DFT results

Within r2SCAN meta-GGA, monoclinic Hg₃Mg₆Se₄S₂Te₃ in Cm is found to have a formation energy per atom of -0.99 eV/atom.
monoclinic Ta₂Mo₂SSe₆I in Cm (far pair) was studied in rVV10 (remark: doubtful: the average over energy may be far from the value at the Fermi level itself, and can even change the other way), where its DOS near E_F (about ±0.4 eV) equals 0.398 states/eV per atom.
In2Al3P5 in C2 was studied in PBEsol+D3(BJ), where its hole effective mass (harmonic mean over directions) equals 0.283 m0.
A (100) slab of double perovskite Sr₂FeMoO₆ in I4/m (5.5 Å film) was studied in PBEsol+SOC, where its EA equals 2.98 eV.
The (101) surface of Ta2Rh2In in I4/mmm (9.3 Å film) was studied in r²SCAN+SOC, where its work function Φ equals 4.15 eV.
A (110) slab of tetragonal TiNbMoAl in P4mm (4.6 Å film) was studied in r²SCAN+D3(BJ)-ATM+SOC, where its calculated band-gap energy equals 0.00 eV.
A (010) slab of orthorhombic InAl₄P₄As in Imm2 (7.9 Å film) was studied in HSE06 hybrid DFT, where its calculated smallest direct gap equals 1.914 eV.
Y2CBrCl in P1 was studied in GLLB-SC, where its calculated band-gap energy equals 2.20 eV.
Within GGA-PBEsol, a neutral tellurium antisite on the calcium site in rhombohedral Ca₃LaY₃Te₈ in R3̄m (30-atom cell, from the pure elements) (remark: doubtful: the cell, or its vacuum, may be too small for this result) is found to have a defect formation enthalpy ΔH_f of 3.12 eV.
monoclinic Sr₄CaB₃PN₅ in Pm (far pair) was studied in DFT-LDA (remark: doubtful: it includes the strain energy of another functional's geometry), where its E_int of the pair (< 0 for attraction) equals -1.543 eV.
A neutral copper-site vacancy (10-fold site) in trigonal La₂Cu₆P₃ in P31m (33-atom cell) was studied in HSE06 hybrid DFT, where its DOS near E_F (about ±0.4 eV) equals 0.308 states/eV per atom.
A (010) slab of orthorhombic NbPd₂ in Immm (9.8 Å film) was studied in GGA-PBEsol, where its E_surf equals 2.65 J/m2.
A (010) slab of monoclinic MgHgZnTe₃ in Cm (8.9 Å film) was studied in GGA-PBEsol, where its EA equals 3.77 eV.
A gallium-for-phosphorus substitution (site 2 of 2) in orthorhombic CdP₂ in Pna2₁ (1 in 16) was studied in r²SCAN+rVV10, where its substitution energy E_sub equals 1.30 eV.
Within r2SCAN meta-GGA, Nb6AsPS12 in Pm (remark: doubtful: the cell and its end members may not have kept one structure) is found to have a Nb₃AsS₆–Nb₃PS₆ mixing energy (P21/m endmembers as reference) of 0.191 meV/atom.
The (110) surface of TaMo in I4/mmm (8.0 Å film) was studied in r²SCAN+SOC (remark: doubtful: it includes the strain energy of another functional's geometry), where its E_surf equals 3.41 J/m2.